Calculated properties

Calculations on the etch step H2O2(g) → H2O (near the surface, with no covalent bond to it) + O (on the site's own Ge and its neighbour Si), with the surface's Ge-Si (the named bond) parted (the first reaction of H2O2 near the Ge-Si dimer bond of (*Si)2(*SiH)GeH) on Si<sub>0.5</sub>Ge<sub>0.5</sub>(100)-(2×1) surface, each dimer atom capped by one H (near the site: one Si atom starts bonded to H at 1.49, Ge at 2.38, Ge at 2.39, Ge at 2.44 Å, 1.22 nm² cell) with HSE06-D3(BJ)//r2SCAN+rVV10 (remark: not checked against measurements; one random arrangement of the alloy) yield an adsorption energy of the reactant in the initial state, negative when bound of -0.22 eV and a ΔE<sub>rxn</sub> (separated reactants → product) of -4.58 eV.

Calculations on the reaction N-H* + AlMe3 → N-AlMe2* + CH4 (first ligand exchange) on GaN(10-10) passivated with one NH<sub>2</sub> group per top-layer Ga and one H atom per top-layer N (A<sub>cell</sub> = 0.99 nm²) with r2SCAN+rVV10 (remark: not checked against measurements) yield a pre-reaction adsorption energy (negative = energetically favorable) of -1.60 eV, a reaction energy after byproduct desorption, relative to the separated reactants of -2.13 eV, a reaction energy at the best site found, after byproduct desorption and relative to the separated reactants of -2.60 eV, a reaction energy from isolated reactants to adsorbed products (before desorption) of -2.31 eV and a desorption energy of the gaseous byproduct of 0.18 eV.

Calculations on the etch step (*N)2(*NH)SiCl + HF(g) → (*N)2(*NH)SiF + HCl(g) (HF replacing Cl) on β-Si3N4(0001) with 6.0 NH2 and 6.0 NH per nm² (1.50 nm² cell) with HSE06-D3(BJ)//r2SCAN+rVV10 (remark: not checked against measurements) yield an energy of adsorption before reaction (negative = favourable) of -0.76 eV.

With r2SCAN+rVV10, we obtain for the reaction O-Co(C5H5)* + N2H4 → O-Co(NHNH2)* + CpH (co-reactant's ligand exchange; following O-H* + CoCp2 → O-Co(C5H5)* + CpH; the grafted Co is bonded to one O and one OH of the surface) on α-cristobalite SiO<sub>2</sub>(101) with single silanols (one OH per surface Si) at 4.9 per nm² (in-plane supercell area 1.63 nm²) (remark: not checked against measurements; its electronic state is in doubt; the reference surface isn't in its lowest form) a ΔE<sub>ads</sub> before reaction (negative if bound) of -1.66 eV, an E(separated products, best site found) − E(separated reactants) of 1.08 eV and a reaction energy from separated reactants to adsorbed products, before desorption of -0.76 eV.

Calculations on the etch step *AlBr + HBr(g) → *AlBr-Br + H (on 1 Br) (HBr splitting its H-Br bond; once the site has reacted with 1 HBr) on unterminated a-Al<sub>2</sub>O<sub>3</sub> slab (Al site with starting neighbours O 1.71 Å, O 1.79 Å, O 1.82 Å, Br 2.27 Å, cell area 1.11 nm²) with HSE06-D3(BJ)//r2SCAN+rVV10 (remark: not checked against measurements; one patch of a glass that a learned potential made) yield an energy of adsorption before reaction (negative = favourable) of -0.63 eV.

Calculations on the ligand transfer Cl* + Zn(CH3)2 → CH3* + ZnCl(CH3), which hands CH3 to a top Hf atom (originally bonded to 4 O and 3 Cl) on chlorinated m-HfO<sub>2</sub>(-111), Cl areal density 9.2 × 10¹⁴ cm⁻² (1.31 nm² slab cell) with ωB97M-V//r2SCAN+rVV10 (remark: not checked against measurements; includes the strain of a crowded layer) yield an adsorption energy of the reactant in the initial state, negative when bound of -0.42 eV and an overall reaction energy for the lowest-energy surface structure found, separated reactants to separated products of 0.43 eV.

With RPBE//r2SCAN+rVV10, we obtain for the etch step (*Ge)2(*GeH)GeBr + HF(g) → (*Ge)2GeBrF + *GeH2 (HF breaking the Ge-Ge dimer bond) on Ge(100)-(2×1):H with one H per dimer atom (A<sub>cell</sub> = 1.28 nm²) (remark: not checked against measurements) an energy of adsorption before reaction (negative = favourable) of -0.09 eV and a ΔE (separated reactants → product) of 0.16 eV.

Calculations on the etch step F2(g) → F (on the site's neighbour Si) + F (on the site's own Si), with the surface's Si-Si parted (the first reaction of F2 near the Si-Si back bond of (*Si)(*SiH)SiF2; once the site has reacted with 1 HF) on Si(110) surface with each topmost Si atom bonded to one H atom (A<sub>cell</sub> = 1.25 nm²) with r2SCAN+rVV10 (remark: not checked against measurements) yield an energy of adsorption before reaction (negative = favourable) of -0.12 eV and a ΔE (separated reactants → product) of -7.61 eV.

Calculations on the reaction O-H* + WF6 → O-WF5* + HF (first ligand exchange) on wurtzite ZnO(10-10) with a hydroxylated surface: terminal OH 3.0 nm⁻², bridging OH 3.0 nm⁻², H<sub>2</sub>O 3.0 nm⁻² (in-plane supercell area 1.34 nm²) with r2SCAN+rVV10 (remark: not checked against measurements; other bonds change too) yield a ΔE<sub>ads</sub> before reaction (negative if bound) of -1.87 eV, a net reaction energy including product desorption, from separated reactants to separated products of -0.63 eV, a reaction energy from separated reactants to adsorbed products, before desorption of -1.36 eV and a desorption energy E<sub>des</sub> (gaseous product) of 0.73 eV.

Calculations on the etch step (*NH)(*O)SiF2 + HCl(g) → (*NH)SiClF2 + *OH (HCl breaking the Si-O back bond; once the site has reacted with 1 HF) on amorphous Si2N2O with 1.7 NH2, 3.4 OH and 3.4 NH per nm² (at the Si that starts bonded to F at 1.58, F at 1.60, O at 1.62 and N at 1.68 Å, whose 1.62 Å bond breaks, 1.18 nm² cell) with HSE06-D3(BJ)//r2SCAN+rVV10 (remark: not checked against measurements; a proton is already shared or passed in the adsorbed state; one patch of a glass that a learned potential made; one site of one small amorphous model; the surface is metastable, as it has a lower form) yield an energy of adsorption before reaction (negative = favourable) of -0.94 eV.

Calculations on the reaction Ga(CH3)3(g) → Ga(CH3)2* + CH3* (dissociative adsorption) at two atoms of one trimer (bare As and bare As) on clean InAs(111)B-2×2 (1.92 nm² cell) with HSE06-D3(BJ)//r2SCAN+rVV10 (remark: not checked against measurements) yield a ΔE<sub>ads</sub> before reaction (negative if bound) of -0.81 eV and an energy of reaction from isolated reactants to product, at the best site identified of -1.40 eV.

Calculations on the ligand transfer F* + SiHCl(CH3)2 → H* + SiFCl(CH3)2, which hands H to a top Mg atom (originally bonded to 5 F) on (110) MgF<sub>2</sub> surface (1.58 nm² slab cell) with rev-vdW-DF2//r2SCAN+rVV10 (remark: not checked against measurements) yield an adsorption energy of the reactant in the initial state, negative when bound of -0.87 eV and a reaction energy from the separated reactants to the adsorbed products, before desorption of 0.71 eV.

Calculations on the ligand transfer F* + B(OCH3)3 → OCH3* + BF(OCH3)2, which hands OCH3 to a top La atom (originally bonded to 9 F) on (0001) LaF<sub>3</sub> surface (1.33 nm² slab cell) with RPBE//r2SCAN+rVV10 (remark: not checked against measurements) yield an adsorption energy of the reactant in the initial state, negative when bound of 0.31 eV and a reaction energy from the separated reactants to the adsorbed products, before desorption of 0.50 eV.

Calculations on the ligand transfer F* + SiHCl(CH3)2 → Cl* + SiHF(CH3)2, which hands Cl to a top Sc atom (originally bonded to 5 F) on ScF3(100) at its fivefold site (1.62 nm² cell) with RPBE//r2SCAN+rVV10 (remark: not checked against measurements) yield an adsorption energy of the reactant in the initial state, negative when bound of 0.01 eV, a reaction energy ΔE = E(separated products) − E(separated reactants) of -0.01 eV, a reaction energy from the separated reactants to the adsorbed products, before desorption of 0.11 eV and a desorption energy of the product molecule of -0.12 eV.

Calculations on the reaction O-H* + AlCl3 → O-AlCl2* + HCl (first ligand exchange) on hydroxylated anatase TiO<sub>2</sub>(001) with 4.7 terminal OH/nm² (in-plane supercell area 1.28 nm²) with rev-vdW-DF2//r2SCAN+rVV10 (remark: not checked against measurements) yield a ΔE<sub>ads</sub> before reaction (negative if bound) of -2.00 eV, a net reaction energy including product desorption, from separated reactants to separated products of -1.45 eV, a reaction energy from separated reactants to adsorbed products, before desorption of -1.72 eV and a desorption energy E<sub>des</sub> (gaseous product) of 0.27 eV.

Calculations on the etch step (*C)2(*CF)CF + F(g) → (*C)(*CF)CF2 + *C• (F• breaking the C-C back bond) on diamond(100)-(2×1), with one F on each dimer atom (1.01 nm² cell) with r2SCAN+rVV10 (remark: not checked against measurements) yield an adsorption energy of the reactant in the initial state, negative when bound of -0.09 eV and a ΔE<sub>rxn</sub> (separated reactants → product) of 1.49 eV.

Calculations on the reaction TiCl4 → TiCl3* + Cl* (dissociative adsorption) on bare monoclinic ZrO<sub>2</sub>(-111) (A<sub>cell</sub> = 1.33 nm²) with r2SCAN+rVV10 (remark: not checked against measurements) yield a pre-reaction adsorption energy (negative = energetically favorable) of -3.05 eV, a product energy relative to the isolated reactants of -3.02 eV and a ΔE<sub>r</sub> (separated reactants → product) at the best site found of -3.11 eV.

Calculations on the ligand transfer O* + SOCl2 → O-SOCl* + Cl*, which hands Cl to a top La atom (originally bonded to 6 O) on clean h-La<sub>2</sub>O<sub>3</sub>(0001) (1.20 nm² slab cell) with rev-vdW-DF2//r2SCAN+rVV10 (remark: not checked against measurements) yield an adsorption energy of the reactant in the initial state, negative when bound of -0.80 eV and a ΔE<sub>rxn</sub> (separated reactants → product) of -2.02 eV.

With RPBE//r2SCAN+rVV10, we obtain for the reaction Si2H6(g) → SiH3* + SiH3* (dissociative adsorption; SiH3 goes to the Ga atom and SiH3 to the As atom) at two bonded surface atoms (bare Ga and bare As) on GaAs(110) clean surface (in-plane supercell area 1.35 nm²) (remark: not checked against measurements) a ΔE<sub>ads</sub> before reaction (negative if bound) of 0.18 eV and a reaction energy ΔE, separated reactants → product of -0.06 eV.

With r2SCAN+rVV10, we obtain for the ligand transfer F* + SiBr(CH3)3 → Br* + SiF(CH3)3, which hands Br to a top Ga atom (originally bonded to 3 F and 2 O) on fluorinated β-Ga<sub>2</sub>O<sub>3</sub> (010) surface with an F coverage of 11.6 nm⁻² (1.37 nm² slab cell) (remark: not checked against measurements; the surface is metastable, as it has a lower form) an adsorption energy of the reactant in the initial state, negative when bound of -1.09 eV, a reaction energy from the separated reactants to the adsorbed products, before desorption of -1.47 eV and an overall reaction energy for the lowest-energy surface structure found, separated reactants to separated products of -1.01 eV.

Calculations on the ligand transfer F* + SOCl2 → Cl* + SOFCl, which hands Cl to the added Al atom (originally bonded to 5 F) on alpha-AlF<sub>3</sub> (01-12) slab with one surplus AlF<sub>3</sub> formula unit on the surface (1.92 nm² slab cell) with ωB97M-V//r2SCAN+rVV10 (remark: not checked against measurements) yield an adsorption energy of the reactant in the initial state, negative when bound of -1.59 eV, a reaction energy ΔE = E(separated products) − E(separated reactants) of 0.37 eV, a reaction energy from the separated reactants to the adsorbed products, before desorption of -1.12 eV, a desorption energy of the product molecule of 1.50 eV and an overall reaction energy for the lowest-energy surface structure found, separated reactants to separated products of 0.13 eV.

With HSE06-D3(BJ)//r2SCAN+rVV10, we obtain for the reaction N2H4(g) → NH2* + NH2* (dissociative adsorption; NH2 goes to the N atom and NH2 to the In atom) at two bonded surface atoms (bare In and bare N) on clean InN(10-10) (1.61 nm² cell) (remark: not checked against measurements) a ΔE<sub>ads</sub> before reaction (negative if bound) of -1.81 eV and a reaction energy ΔE, separated reactants → product of -2.05 eV.